DFT results

Formula  Space group  System  Functional  IP [eV]
monoclinic InGaO3 (100)  C2/m  19.4 Å thin film  GGA-PBE  6.6